We ran scalar-relativistic LDA on an isolated pair of neutral Sc and W atoms (lowest electronic state found, relative to the separate atoms) (remark: not checked against measurements; lacks spin-orbit coupling, which matters here) and found that its two-body interaction energy at 1.6 Å separation is 1.679 eV, its two-body interaction energy at 1.8 Å separation is -2.805 eV and its two-body interaction energy at 2 Å separation is -3.878 eV.
We ran scalar-relativistic r2SCAN on the sulfur–potassium neutral-atom pair in isolation (zero of energy at infinitely separated atoms, lowest electronic state obtained) (remark: not checked against measurements) and found that its two-body interaction energy at 1.6 Å separation is 6.863 eV, its two-body interaction energy at 1.8 Å separation is 2.178 eV, its two-body interaction energy at 2 Å separation is -0.413 eV and its two-body interaction energy at 2.2 Å separation is -1.766 eV.
When the isolated neutral Mg–Mg diatomic system (zero of energy at infinitely separated atoms, lowest electronic state obtained) is calculated with scalar-relativistic Hartree-Fock (remark: not checked against measurements), the two-body interaction energy at 0.1 Å separation is 10782.4 eV, the two-body interaction energy at 0.125 Å separation is 7578.8 eV, the two-body interaction energy at 0.15 Å separation is 5607.7 eV, the two-body interaction energy at 0.2 Å separation is 3355.5 eV, the two-body interaction energy at 0.25 Å separation is 2132.2 eV and the two-body interaction energy at 0.3 Å separation is 1413.2 eV.
We ran scalar-relativistic MP2 on an isolated pair of neutral N and Nb atoms (lowest electronic state found, relative to the separate atoms) (remark: not checked against measurements) and found that its two-body interaction energy at 0.7 Å separation is 200.5 eV, its two-body interaction energy at 0.9 Å separation is 61.52 eV, its two-body interaction energy at 1 Å separation is 32.36 eV, its two-body interaction energy at 1.1 Å separation is 15.32 eV, its two-body interaction energy at 1.2 Å separation is 5.259 eV and its two-body interaction energy at 1.3 Å separation is -0.743 eV.
We ran scalar-relativistic ωB97M-V on an isolated pair of neutral Cs and La atoms (lowest electronic state found, relative to the separate atoms) (remark: not checked against measurements) and found that its two-body interaction energy at 0.8 Å separation is 805.8 eV, its two-body interaction energy at 0.9 Å separation is 519.9 eV, its two-body interaction energy at 1 Å separation is 347.7 eV, its two-body interaction energy at 1.1 Å separation is 242.0 eV, its two-body interaction energy at 1.2 Å separation is 172.9 eV and its two-body interaction energy at 1.3 Å separation is 125.2 eV.
When the antimony–bismuth neutral-atom pair in isolation (zero of energy at infinitely separated atoms, lowest electronic state obtained) is calculated with scalar-relativistic r2SCAN (remark: not checked against measurements; lacks spin-orbit coupling, which matters here), the two-body interaction energy at 2 Å separation is 3.040 eV, the two-body interaction energy at 2.2 Å separation is -0.771 eV and the two-body interaction energy at 2.4 Å separation is -2.205 eV.
We ran scalar-relativistic LDA on an isolated pair of neutral S and Ti atoms (lowest electronic state found, relative to the separate atoms) (remark: not checked against measurements) and found that its two-body interaction energy at 1 Å separation is 65.95 eV, its two-body interaction energy at 1.1 Å separation is 40.54 eV, its two-body interaction energy at 1.2 Å separation is 25.29 eV, its two-body interaction energy at 1.3 Å separation is 14.52 eV, its two-body interaction energy at 1.4 Å separation is 6.800 eV and its two-body interaction energy at 1.5 Å separation is 1.638 eV.
We ran scalar-relativistic MP2 on the potassium–tin neutral-atom pair in isolation (zero of energy at infinitely separated atoms, lowest electronic state obtained) (remark: not checked against measurements) and found that its two-body interaction energy at 1.3 Å separation is 52.38 eV, its two-body interaction energy at 1.4 Å separation is 36.42 eV, its two-body interaction energy at 1.5 Å separation is 25.42 eV, its two-body interaction energy at 1.6 Å separation is 17.85 eV, its two-body interaction energy at 1.8 Å separation is 9.004 eV and its two-body interaction energy at 2 Å separation is 4.627 eV.
When the iron–antimony neutral-atom pair in isolation (zero of energy at infinitely separated atoms, lowest electronic state obtained) is calculated with scalar-relativistic r2SCAN (remark: not checked against measurements), the two-body interaction energy at 0.7 Å separation is 631.8 eV, the two-body interaction energy at 0.8 Å separation is 389.6 eV, the two-body interaction energy at 0.9 Å separation is 249.5 eV, the two-body interaction energy at 1 Å separation is 160.9 eV, the two-body interaction energy at 1.1 Å separation is 102.8 eV and the two-body interaction energy at 1.2 Å separation is 65.94 eV.
We ran scalar-relativistic PBE0 on the lithium–fluorine neutral-atom pair in isolation (zero of energy at infinitely separated atoms, lowest electronic state obtained) (remark: not checked against measurements) and found that its two-body interaction energy at 0.25 Å separation is 433.2 eV, its two-body interaction energy at 0.3 Å separation is 285.2 eV, its two-body interaction energy at 0.35 Å separation is 196.1 eV, its two-body interaction energy at 0.4 Å separation is 140.6 eV, its two-body interaction energy at 0.45 Å separation is 105.0 eV and its two-body interaction energy at 0.5 Å separation is 81.57 eV.
When the iron–strontium neutral-atom pair in isolation (zero of energy at infinitely separated atoms, lowest electronic state obtained) is calculated with scalar-relativistic LDA (remark: not checked against measurements), the two-body interaction energy at 0.6 Å separation is 899.0 eV, the two-body interaction energy at 0.7 Å separation is 522.9 eV, the two-body interaction energy at 0.8 Å separation is 295.6 eV, the two-body interaction energy at 0.9 Å separation is 170.0 eV, the two-body interaction energy at 1 Å separation is 100.4 eV and the two-body interaction energy at 1.1 Å separation is 60.24 eV.
When the manganese–arsenic neutral-atom pair in isolation (zero of energy at infinitely separated atoms, lowest electronic state obtained) is calculated with scalar-relativistic MP2 (remark: not checked against measurements), the two-body interaction energy at 2 Å separation is 0.716 eV and the two-body interaction energy at 2.2 Å separation is -0.104 eV.
When the xenon–lead neutral-atom pair in isolation (zero of energy at infinitely separated atoms, lowest electronic state obtained) is calculated with scalar-relativistic MP2 (remark: not checked against measurements; lacks spin-orbit coupling, which matters here), the two-body interaction energy at 1.2 Å separation is 171.8 eV, the two-body interaction energy at 1.3 Å separation is 116.6 eV, the two-body interaction energy at 1.4 Å separation is 80.61 eV, the two-body interaction energy at 1.5 Å separation is 56.46 eV, the two-body interaction energy at 1.6 Å separation is 39.89 eV and the two-body interaction energy at 1.8 Å separation is 20.16 eV.
When the sulfur–cadmium neutral-atom pair in isolation (zero of energy at infinitely separated atoms, lowest electronic state obtained) is calculated with scalar-relativistic r2SCAN (remark: not checked against measurements), the two-body interaction energy at 2 Å separation is -0.684 eV and the two-body interaction energy at 2.2 Å separation is -1.218 eV.
We ran scalar-relativistic Hartree-Fock on the oxygen–tin neutral-atom pair in isolation (zero of energy at infinitely separated atoms, lowest electronic state obtained) (remark: not checked against measurements) and found that its two-body interaction energy at 0.2 Å separation is 7506.2 eV, its two-body interaction energy at 0.25 Å separation is 4636.8 eV, its two-body interaction energy at 0.3 Å separation is 3040.6 eV, its two-body interaction energy at 0.35 Å separation is 2107.8 eV, its two-body interaction energy at 0.4 Å separation is 1521.6 eV and its two-body interaction energy at 0.45 Å separation is 1116.4 eV.
We ran scalar-relativistic ωB97M-V on the zinc–rhenium neutral-atom pair in isolation (zero of energy at infinitely separated atoms, lowest electronic state obtained) (remark: not checked against measurements) and found that its two-body interaction energy at 0.8 Å separation is 442.3 eV and its two-body interaction energy at 0.9 Å separation is 265.2 eV.
We ran scalar-relativistic MP2 on the isolated neutral Mo–Mo diatomic system (zero of energy at infinitely separated atoms, lowest electronic state obtained) (remark: not checked against measurements; far from CCSD(T), as second order isn't enough) and found that its two-body interaction energy at 2 Å separation is -9.166 eV.
When the isolated neutral Ru–Ru diatomic system (zero of energy at infinitely separated atoms, lowest electronic state obtained) is calculated with scalar-relativistic LDA (remark: not checked against measurements), the two-body interaction energy at 1.3 Å separation is 32.48 eV, the two-body interaction energy at 1.4 Å separation is 15.60 eV, the two-body interaction energy at 1.5 Å separation is 5.550 eV, the two-body interaction energy at 1.6 Å separation is -0.237 eV, the two-body interaction energy at 1.8 Å separation is -4.921 eV and the two-body interaction energy at 2 Å separation is -5.521 eV.
When an isolated pair of neutral N and Ar atoms (lowest electronic state found, relative to the separate atoms) is calculated with scalar-relativistic PBE0 (remark: not checked against measurements), the two-body interaction energy at 0.8 Å separation is 74.74 eV, the two-body interaction energy at 0.9 Å separation is 43.41 eV, the two-body interaction energy at 1 Å separation is 25.66 eV, the two-body interaction energy at 1.1 Å separation is 15.65 eV, the two-body interaction energy at 1.2 Å separation is 9.998 eV and the two-body interaction energy at 1.3 Å separation is 6.798 eV.
We ran scalar-relativistic CCSD(T) on the helium–antimony neutral-atom pair in isolation (zero of energy at infinitely separated atoms, lowest electronic state obtained) (remark: not checked against measurements) and found that its two-body interaction energy at 0.1 Å separation is 6847.8 eV, its two-body interaction energy at 0.125 Å separation is 4729.4 eV, its two-body interaction energy at 0.15 Å separation is 3449.7 eV, its two-body interaction energy at 0.2 Å separation is 2058.1 eV, its two-body interaction energy at 0.25 Å separation is 1332.4 eV and its two-body interaction energy at 0.3 Å separation is 893.0 eV.
When the palladium–bismuth neutral-atom pair in isolation (zero of energy at infinitely separated atoms, lowest electronic state obtained) is calculated with scalar-relativistic Hartree-Fock (remark: not checked against measurements), the two-body interaction energy at 0.9 Å separation is 519.2 eV, the two-body interaction energy at 1 Å separation is 331.4 eV and the two-body interaction energy at 1.1 Å separation is 216.3 eV.
We ran scalar-relativistic CCSD(T) on an isolated pair of neutral He and Os atoms (lowest electronic state found, relative to the separate atoms) (remark: not checked against measurements; lacks spin-orbit coupling, which matters here) and found that its two-body interaction energy at 1.2 Å separation is 6.468 eV, its two-body interaction energy at 1.3 Å separation is 4.070 eV, its two-body interaction energy at 1.4 Å separation is 2.759 eV, its two-body interaction energy at 1.5 Å separation is 2.087 eV, its two-body interaction energy at 1.6 Å separation is 1.772 eV and its two-body interaction energy at 1.8 Å separation is 1.208 eV.
When the manganese–tin neutral-atom pair in isolation (zero of energy at infinitely separated atoms, lowest electronic state obtained) is calculated with scalar-relativistic LDA (remark: not checked against measurements), the two-body interaction energy at 2.2 Å separation is -2.279 eV and the two-body interaction energy at 2.4 Å separation is -2.643 eV.
When the manganese–lead neutral-atom pair in isolation (zero of energy at infinitely separated atoms, lowest electronic state obtained) is calculated with scalar-relativistic CCSD(T) (remark: not checked against measurements; lacks spin-orbit coupling, which matters here), the two-body interaction energy at 1.6 Å separation is 16.88 eV, the two-body interaction energy at 1.8 Å separation is 6.983 eV, the two-body interaction energy at 2 Å separation is 2.391 eV, the two-body interaction energy at 2.2 Å separation is 0.297 eV and the two-body interaction energy at 2.4 Å separation is -0.594 eV.
We ran scalar-relativistic PBE0 on the hydrogen–silicon neutral-atom pair in isolation (zero of energy at infinitely separated atoms, lowest electronic state obtained) (remark: not checked against measurements) and found that its two-body interaction energy at 0.05 Å separation is 2939.2 eV, its two-body interaction energy at 0.07 Å separation is 1894.5 eV, its two-body interaction energy at 0.1 Å separation is 1145.1 eV, its two-body interaction energy at 0.125 Å separation is 811.7 eV, its two-body interaction energy at 0.15 Å separation is 600.1 eV and its two-body interaction energy at 0.2 Å separation is 358.1 eV.
When the hydrogen–krypton neutral-atom pair in isolation (zero of energy at infinitely separated atoms, lowest electronic state obtained) is calculated with scalar-relativistic r2SCAN (remark: not checked against measurements), the two-body interaction energy at 2 Å separation is 0.375 eV, the two-body interaction energy at 2.2 Å separation is 0.187 eV, the two-body interaction energy at 2.4 Å separation is 0.088 eV and the two-body interaction energy at 2.6 Å separation is 0.036 eV.
When an isolated pair of neutral Fe and Sn atoms (lowest electronic state found, relative to the separate atoms) is calculated with scalar-relativistic ωB97M-V (remark: not checked against measurements), the two-body interaction energy at 2.2 Å separation is -0.802 eV.
We ran scalar-relativistic PBE0 on an isolated pair of neutral I and Os atoms (lowest electronic state found, relative to the separate atoms) (remark: not checked against measurements; lacks spin-orbit coupling, which matters here) and found that its two-body interaction energy at 2 Å separation is 0.622 eV, its two-body interaction energy at 2.2 Å separation is -1.867 eV and its two-body interaction energy at 2.4 Å separation is -2.553 eV.
We ran scalar-relativistic r2SCAN on the chlorine–tungsten neutral-atom pair in isolation (zero of energy at infinitely separated atoms, lowest electronic state obtained) (remark: not checked against measurements) and found that its two-body interaction energy at 0.3 Å separation is 7337.4 eV, its two-body interaction energy at 0.35 Å separation is 4903.8 eV, its two-body interaction energy at 0.4 Å separation is 3392.5 eV, its two-body interaction energy at 0.45 Å separation is 2388.3 eV, its two-body interaction energy at 0.5 Å separation is 1711.5 eV and its two-body interaction energy at 0.6 Å separation is 939.0 eV.
We ran scalar-relativistic CCSD(T) on the molybdenum–lead neutral-atom pair in isolation (zero of energy at infinitely separated atoms, lowest electronic state obtained) (remark: not checked against measurements; lacks spin-orbit coupling, which matters here) and found that its two-body interaction energy at 1.1 Å separation is 191.5 eV, its two-body interaction energy at 1.2 Å separation is 127.6 eV, its two-body interaction energy at 1.3 Å separation is 85.98 eV, its two-body interaction energy at 1.4 Å separation is 58.30 eV, its two-body interaction energy at 1.5 Å separation is 39.29 eV and its two-body interaction energy at 1.6 Å separation is 26.18 eV.
When the potassium–platinum neutral-atom pair in isolation (zero of energy at infinitely separated atoms, lowest electronic state obtained) is calculated with scalar-relativistic MP2 (remark: not checked against measurements), the two-body interaction energy at 0.4 Å separation is 3945.7 eV, the two-body interaction energy at 0.45 Å separation is 2782.4 eV, the two-body interaction energy at 0.5 Å separation is 2010.8 eV, the two-body interaction energy at 0.6 Å separation is 1122.9 eV, the two-body interaction energy at 0.7 Å separation is 656.5 eV and the two-body interaction energy at 0.8 Å separation is 387.1 eV.
We ran scalar-relativistic r2SCAN on the niobium–rhodium neutral-atom pair in isolation (zero of energy at infinitely separated atoms, lowest electronic state obtained) (remark: not checked against measurements) and found that its two-body interaction energy at 0.3 Å separation is 10901.3 eV, its two-body interaction energy at 0.35 Å separation is 7455.4 eV, its two-body interaction energy at 0.4 Å separation is 5230.3 eV, its two-body interaction energy at 0.45 Å separation is 3675.5 eV, its two-body interaction energy at 0.5 Å separation is 2665.8 eV and its two-body interaction energy at 0.6 Å separation is 1512.4 eV.